Calculated properties

Compound; Method; Remark; Migration barrier of the pair of substitutional Pd and a vacancy on Ir sites (along [001]) [eV]; Migration barrier of the pair of substitutional Pd and a vacancy on Ir sites (along [1-20]) [eV]; Migration barrier of the Pd interstitial or interstitialcy (along [001]) [eV]; Migration barrier of the Pd interstitial or interstitialcy (along [1-20]) [eV]
GB diffusion of Pd in the Σ5 (210)[001] symmetric tilt GB of fcc Ir; PBEsol; the same calculation in r2SCAN missed its lab check; 1.89; 1.91; 1.69; 2.18